DFT results

crystalline Pt3Ni on amorphous ZrO2 with 4.5 O/nm² between them
functional: r2SCAN with HSE06 band edges
remark: a learned potential made the glass; doubtful
p-type SBH: 2.155 eV

ZnGeAs₂ (100) on top of Ge (100), lattice match 2
functional: r2SCAN+rVV10 with dielectric-dependent hybrid r2SCAN band edges
remark: this method missed its lab check
valence band discontinuity ΔE_v (positive if higher in ZnGeAs₂): -0.23 eV
conduction band discontinuity ΔE_c (positive if higher in ZnGeAs₂): 0.13 eV